DFT results

Q: What does r2SCAN meta-GGA give for TbRbP4O12 in No. 14?
A: The mean Bader basin volume (Rb) is 26.9 Å³, the mean Bader basin volume (Tb) is 13.4 Å³, the mean Bader basin volume (P) is 2.9 Å³ and the mean Bader basin volume (O) is 15.6 Å³.

Q: What does r2SCAN meta-GGA give for ZrRu2Si in No. 225?
A: The mean Bader basin volume (Ru) is 17.1 Å³, the mean Bader basin volume (Zr) is 11.5 Å³ and the mean Bader basin volume (Si) is 13.3 Å³.

Task: estimate the r2SCAN meta-GGA result for MoPa2PbO8 in No. 65.
Answer: mean Bader basin volume (Pb) 20.3 Å³, mean Bader basin volume (Pa) 16.5 Å³, mean Bader basin volume (Mo) 11.1 Å³ and mean Bader basin volume (O) 14.4 Å³

Q: What does r2SCAN+rVV10 give for FrPbI2Br in P4/mmm?
A: The mean Bader basin volume (Fr) is 51.1 Å³, the mean Bader basin volume (Pb) is 24.8 Å³, the mean Bader basin volume (I) is 54.7 Å³ and the mean Bader basin volume (Br) is 44.9 Å³.